Simulation summary

Calculations on a Ga atom (bonded to 4 O; 3.03 Å from the defect) at interstitial H (charge -1; as a hydroxyl; nearest metals In at 2.4 Å, In at 2.4 Å, In at 2.5 Å, In at 2.9 Å and Ga at 3.0 Å) in amorphous In-Ga-Zn-O (In:Ga:Zn = 4:1:1) with LAK on r²SCAN geometries (remark: such values missed their lab check; a learned potential made the glass; metals trap two of the electrons, and in HSE06 such forms are almost never as stable as charge +1; includes a lasting rearrangement of the glass) yield a NQCC C_Q for Ga-71 of 6.0 MHz.
With rev-vdW-DF2, we obtain for CO on Mo(110) (1.12 nm² cell) (remark: a forced packing, past saturation) a work function at a coverage of 17.8 per nm² of 7.17 eV and an average Bader charge per adsorbate at a coverage of 17.8 nm⁻² of -0.37 e.
With rev-vdW-DF2, we obtain for Hf(OiPr)4 adsorbed on bare Ru(0001) (coverage 0.63 per nm², intact) (remark: the same calculation in r2SCAN+rVV10 missed its lab check; counts from the monomer, though the vapour can be largely dimers) an adsorption energy, negative when adsorption is favourable of -2.71 eV.
With RPBE//r²SCAN+rVV10, we obtain for the reaction InCl3(PMe3)* + 3 H* (on O) → In vacancy holding 3 H + InCl3(PMe3)(g) at a top In atom (originally bonded to 5 O) on bare bixbyite In2O3(111) (1.78 nm² cell) (remark: not checked against measurements; a state may be metastable; the last uptake includes an O atom's return to its site) an etch product desorption energy of 0.52 eV.
With RPBE at r²SCAN's lattice, we obtain for C on Si's site next to interstitial Na in alpha-quartz SiO2 (space group P3221) (charge +1, C1 symmetry, local vibrational mode: the highest of 5, in a phonon gap) (remark: its lab check passed, but had no case like this) a harmonic wavenumber of 977 cm-1.
With PBE0-D3(BJ)//ωB97X-D3(BJ), we obtain for gaseous SiS (name: silicon monosulfide) a vertical ionization energy of 10.39 eV and an IE_ad of 10.28 eV.
With scalar-relativistic r²SCAN, we obtain for an isolated neutral Co–Se atom pair (lowest electronic state found, classical scattering by the repulsive part of the potential, Co striking Se at rest, by laboratory energy) (remark: not checked against measurements) a Sn(E = 175 eV) of 308 eV Å², a Sn(E = 524 eV) of 592 eV Å², a Sn(E = 1746 eV) of 1070 eV Å² and a Sn(E = 5239 eV) of 1620 eV Å².
Calculations on Ge_S in a puckered GeS single layer without substrate with r²SCAN+rVV10 (remark: an unsure charge correction; such values missed their lab check) yield an ε(2+/+) − Ev of -0.90 eV, an Ec − ε(2+/+) of 2.88 eV, a vacuum-referenced (+2/+1) charge transition level of -6.23 eV, an ε(−/2−) − Ev of 2.35 eV, an Ec − ε(−/2−) of -0.37 eV and a vacuum-referenced (-1/-2) charge transition level of -2.98 eV.
Calculations on P21/c Hf0.5Zr0.5O2 co-doped with 3.12% La and 3.12% Al on the cation sublattice, charge-compensated by vacancies on 1.56% of O sites (stress-free, one quasi-random Hf15Zr15LaAlO63 cell) with LDA (remark: not checked against measurements) yield a total energy difference with respect to the polar Pca2_1 polymorph of -25.0 meV per formula unit.
With PBEsol ΔSCF on r²SCAN geometries, we obtain for an In vacancy (V_{In}) in monoclinic ZnGaInO4 (space group P2/m, No. 10) (Ga and Zn ordered in rows, charge -3, on the In site with 6 O at 2.15 to 2.21 Å, atom: O with 1 Zn at 1.88 Å and 2 In at 2.06 Å, 2.4 Å from the defect) (remark: such values missed their lab check) an O 1s XPS chemical shift vs. the equivalent site in the defect-free crystal of -1.73 eV and an O 1s core-level shift with respect to the site-averaged pristine bulk value of -1.97 eV.
With r²SCAN+rVV10//rev-vdW-DF2, we obtain for the reaction SiH2F2* → SiH2F* + F* on Si-terminated PtSi(011) (axes b < a < c) (remark: not checked against measurements) a reaction energy with each species adsorbed separately of -1.33 eV.
Calculations on gas-phase elimination of an atomic fluorine anion from WF2(OH)⁻ to leave WF(OH) with ωB97M-V//ωB97X-D3(BJ) (remark: not checked against measurements; a ground state's spin is unsure) yield a dissociation energy D_0 of 2.94 eV.
With GGA-PBEsol, we obtain for the A step, running along a close-packed direction and exposing a square microfacet, on N-terminated (111) terraces of cubic TiN (space group Fm-3m, No. 225) (unreconstructed, one layer high, from the vicinal (113) surface with terraces 4.3 Å wide, second lowest-energy edge termination in PBEsol at midway chemical potentials, whose least coordinated atom is Ti with 3 neighbours, with 1.3 fewer N atoms per period than the crystal and its terraces would have, for the Ti atom with 5 neighbours within 2.53 Å) an outward displacement from the bulk position normal to the vicinal surface of -0.03 angstrom, an average relative bond-length change Δd/d_bulk of -0.3 % and a centre of the occupied d band (εd − EF) of -3.12 eV.
Calculations on a Zn atom (bonded to 5 O; to 4 O without the defect; 2.46 Å from the defect) at interstitial H (charge +1; as a hydroxyl; nearest metals Zn at 2.4 Å, In at 2.4 Å, Zn at 2.5 Å, Zn at 2.7 Å and Zn at 2.7 Å) in amorphous In-Ga-Zn oxide (In:Ga:Zn = 1:3:2) with r²SCAN (remark: such values missed their lab check; a learned potential made the glass) yield a nuclear quadrupole coupling constant C_Q of ⁶⁷Zn of 27.6 MHz and an EFG tensor asymmetry of 0.46.
Calculations on solid Si2I6 (molecular crystal, space group R-3, 1 formula unit per primitive cell) with PBE0-D4//rev-vdW-DF2 (remark: the same calculation in rev-vdW-DF2 missed its lab check on differences between like compounds; melting and decomposition are ignored) yield a log10(p_vap/Pa) at 25 °C of -7.1, a log10(p_vap/Pa) at 125 °C of -1.5, a log10(p_vap/Pa) at 175 °C of 0.3, a log10(p_vap/Pa) at 225 °C of 1.8 and a subl. temp. (VP = 1 mmHg) of 511 K.
With transition-state theory on r²SCAN+rVV10, we obtain for the reaction Ru(EtCp)* + H2 → RuH* + EtCpH on non-crystalline Ta2O5 with 4.7 OH groups per square nanometre and Ru(EtCp) grafted onto O by reaction of 1,1′-diethylruthenocene with a surface O-H group (EtCpH eliminated) (1.27 nm² cell, gas at 10 Pa) (remark: not checked against measurements; a lower path may exist; a structure isn't fully relaxed; one patch of a glass that a learned potential made; other bonds change too; the adsorbed molecule has a nearly broken bond; the product can fall back, so it assumes a further step that takes 1 s; the saddle covers only part of the step; the slab has a lower form; with estimated vibrations) a log10 of the site-normalized net reaction rate in s⁻¹ at 150 °C, with competing channels neglected of -14.8, a log10 of the site-normalized net reaction rate in s⁻¹ at 250 °C, with competing channels neglected of -14.2, a log10 of the site-normalized net reaction rate in s⁻¹ at 350 °C, with competing channels neglected of -13.8 and a log10 of the site-normalized net reaction rate in s⁻¹ at 450 °C, with competing channels neglected of -13.6.
With RPBE//r²SCAN+rVV10, we obtain for the etch step *WCl4 + *Cl → WCl5(g) (the W is an adatom, and takes Cl from the terrace) on W(110) with its terrace covered by 0.9 Cl per nm² (1.13 nm² cell) (remark: not checked against measurements; the open-shell product is less sure) a ΔEr for forming the separated products of 4.18 eV.
With a collision-limit estimate on r²SCAN-D4//PBE0-D3(BJ), we obtain for the gas-phase reaction Ca(guan)2 → Ca(guan) + guan (guan: N,N'-diisopropyl-2-dimethylamidoguanidinato) (remark: not checked against measurements) an upper-bound log10 k(p→∞) at 200 °C, with k in s⁻¹ of -22.5, an upper-bound log10 k(p→∞) at 300 °C, with k in s⁻¹ of -14.8 and an upper-bound log10 k(p→∞) at 400 °C, with k in s⁻¹ of -9.4.
With GGA-PBEsol, we obtain for Lu-substituted wurtzite AlN (16.7% cation-site substitution) ((0001) film at -3% biaxial strain, one quasi-random Al40Lu8N48 cell, single domain) (remark: the same calculation in r2SCAN+rVV10 missed its lab check) a piezoelectric modulus d33,f of a laterally clamped film along the surface normal of 3.43 pm/V.
Calculations on the reaction Al(CH3)2Cl2* → Al(CH3)2Cl* + Cl* on Al-terminated RuAl(100) with optB88-vdW//rev-vdW-DF2 (remark: this method puts whole depositions too far uphill) yield a reaction energy with each species adsorbed separately of -0.19 eV.
Calculations on o-HfO2 (Pca2₁, polar) with 3.12% of O sites vacant and uncompensated ((111) film at -2% biaxial strain, Hf32O62 cell, uniform polarization reversal with oxygen crossing the cation planes, through Pbcm) with r²SCAN+rVV10 yield a cell volume per cation at the saddle point of 31.49 Å^3 and a computed energy gap (at the transition state) of 2.14 eV.
With r²SCAN, we obtain for a substitutional fluorine impurity (F_O) in an amorphous oxide of In and Ga in the atomic ratio 1:1 (at an O site originally bonded to Ga at 2.02 Å, In at 2.09 Å, In at 2.17 Å, In at 2.33 Å, Fermi level at the conduction band minimum, against ½F2 and ½O2) (remark: a learned potential made the glass; not checked against measurements; one site in one model; the ion has left its site, so it's more like an interstitial near a neutral vacancy) an E_form, charge state -1 of 0.15 eV.
Calculations on the elementary step SiH3Cl* + * → SiH2Cl* + H* on CoSi2(111) with Si termination with r²SCAN+rVV10//rev-vdW-DF2 (remark: not checked against measurements) yield a reaction energy with each species adsorbed separately of -1.31 eV.
With ωB97M-V/SMD//B3LYP-D4, we obtain for the aqueous cleavage of the Si-Si bond of Si(SiH3)(OH)2-SiH3 (a cluster model of silicon) by NH2O⁻ (3 further explicit waters, etchant at 1 mol/L, associative path) (remark: this method missed its lab check; the change with temperature is unreliable) a Gibbs energy of activation at 80 °C taken as the largest increase from the reactants or any preceding minimum of 33.3 kJ/mol and a log10(k_Eyring/s⁻¹) per bond at 80 °C with 1 mol/L etchant of 7.9.